DFT results

B4 ZnO, tin incorporated on the zinc sublattice neighboring tin incorporated on the zinc sublattice, defect charge of +2 | DFT-r2SCAN (remark: such values missed their lab check, which had only other elements) | ΔEB(Zn 2p) w.r.t. perfect bulk (initial-state approx., 1 atom, 2.8 Å from defect center) 1.21 eV | ΔEB(Zn 2p) w.r.t. perfect bulk (initial-state approx., 1 atom, 2.9 Å from defect center) 1.26 eV | initial-state Zn 2p BE shift vs. the perfect crystal (avg. of 2 atoms, 3.6 Å from defect center) 0.94 eV | ΔEB(Zn 2p) w.r.t. perfect bulk (initial-state approx., 1 atom, 3.7 Å from defect center) 0.85 eV
monoclinic InGaZnO4 in P2/m, hafnium incorporated on the indium sublattice neighboring lithium incorporated on the zinc sublattice, Ga and Zn arranged in rows, 0 charge state, 6-fold oxygen-coordinated In site, bond lengths 2.17 to 2.23 Å | DFT-r2SCAN (remark: such values missed their lab check, which had only other elements) | ΔEB(Zn 2p) w.r.t. perfect bulk (initial-state approx., 1 atom, 2.8 Å from defect center) -0.02 eV | ΔEB(Ga 2p) w.r.t. perfect bulk (initial-state approx., 1 atom, 2.9 Å from defect center) -0.05 eV | ΔEB(Ga 2p) w.r.t. perfect bulk (initial-state approx., 1 atom, 4.1 Å from defect center) 0.19 eV | ΔEB(Ga 2p) w.r.t. perfect bulk (initial-state approx., 1 atom, 4.5 Å from defect center) -0.15 eV | ΔEB(Zn 2p) w.r.t. perfect bulk (initial-state approx., 1 atom, 4.5 Å from defect center) -0.15 eV